{"formula": "C12H22CaO14", "sg": "C2", "xc": "r2SCAN + SOC", "SOC-corrected r2SCAN band gap [eV]": 5.34}
{"formula": "C16H12I2", "sg": "R-3m", "xc": "r2SCAN + SOC", "SOC-corrected r2SCAN band gap [eV]": 3.27}
{"formula": "orthorhombic lanthanum tin sulfide La2SnS5", "sg": "Pbam", "xc": "r2SCAN + SOC", "SOC-corrected r2SCAN band gap [eV]": 0.21}
{"formula": "monoclinic Mg2Si5N8", "sg": "Cc", "xc": "r2SCAN + SOC", "SOC-corrected r2SCAN band gap [eV]": 3.85}
{"formula": "rhombohedral rubidium palladium oxide RbPd2O3", "sg": "R-3m", "xc": "r2SCAN + SOC", "SOC-corrected r2SCAN band gap [eV]": 0.60}
{"formula": "monoclinic C4H8N2O", "sg": "P21/c", "xc": "r2SCAN + SOC", "SOC-corrected r2SCAN band gap [eV]": 5.25}
{"formula": "orthorhombic Cs3(BF4)F2", "sg": "Cmc21", "xc": "r2SCAN + SOC", "SOC-corrected r2SCAN band gap [eV]": 5.61}
{"formula": "monoclinic indium tin sulfide In2Sn2S5", "sg": "C2/m", "xc": "r2SCAN + SOC", "SOC-corrected r2SCAN band gap [eV]": 0.31}
{"formula": "Fr2NaGaF6", "sg": "R-3m", "xc": "r2SCAN + SOC", "SOC-corrected r2SCAN band gap [eV]": 6.46}
{"formula": "tetragonal calcium silver fluoride CaAg2F8", "sg": "I422", "xc": "r2SCAN + SOC", "SOC-corrected r2SCAN band gap [eV]": 1.79}
{"formula": "triclinic potassium silver oxide K7Ag3O8", "sg": "P1", "xc": "r2SCAN + SOC", "SOC-corrected r2SCAN band gap [eV]": 1.47}
{"formula": "monoclinic CsV(PO4)2", "sg": "C2/m", "xc": "r2SCAN + SOC", "SOC-corrected r2SCAN band gap [eV]": 1.31}
{"formula": "Cs4OBr2", "sg": "I4/mmm", "xc": "r2SCAN + SOC", "SOC-corrected r2SCAN band gap [eV]": 1.01}
{"formula": "monoclinic ZnN2H4Te", "sg": "P21", "xc": "r2SCAN + SOC", "SOC-corrected r2SCAN band gap [eV]": 2.79}
{"formula": "monoclinic rubidium potassium oxide Rb5KO3", "sg": "P2/m", "xc": "r2SCAN + SOC", "SOC-corrected r2SCAN band gap [eV]": 1.91}
{"formula": "orthorhombic zinc thallium antimonide ZnTlSb", "sg": "Pnma", "xc": "r2SCAN + SOC", "SOC-corrected r2SCAN band gap [eV]": 0.00}
{"formula": "monoclinic Ag2PO3F", "sg": "C2/c", "xc": "r2SCAN + SOC", "SOC-corrected r2SCAN band gap [eV]": 1.36}
{"formula": "triclinic C5H6ClN3O2", "sg": "P-1", "xc": "r2SCAN + SOC", "SOC-corrected r2SCAN band gap [eV]": 2.40}
{"formula": "rhombohedral AcIClF", "sg": "R3m", "xc": "r2SCAN + SOC", "SOC-corrected r2SCAN band gap [eV]": 3.83}
{"formula": "NaN2HO6", "sg": "C2/c", "xc": "r2SCAN + SOC", "SOC-corrected r2SCAN band gap [eV]": 3.97}
{"formula": "orthorhombic aluminum rhodium selenide AlRhSe3", "sg": "Pnma", "xc": "r2SCAN + SOC", "SOC-corrected r2SCAN band gap [eV]": 1.34}
{"formula": "RbNaHfCl6", "sg": "P-31c", "xc": "r2SCAN + SOC", "SOC-corrected r2SCAN band gap [eV]": 4.79}
{"formula": "orthorhombic calcium yttrium copper sulfide CaYCuS3", "sg": "Pnma", "xc": "r2SCAN + SOC", "SOC-corrected r2SCAN band gap [eV]": 1.45}
{"formula": "rhombohedral Ba4N2HI", "sg": "R-3m", "xc": "r2SCAN + SOC", "SOC-corrected r2SCAN band gap [eV]": 1.31}